Computed values

Task: estimate the r²SCAN+U and HSE06 result for Ca3Co2O6 [C2/c].
Answer: high-frequency dielectric constant 4.70, ε_ion 12.7, index of refraction (n) 2.17, Δn 0.370, sub-gap reflectivity R 0.136 and electronic polarizability 16.2 Å³ per formula unit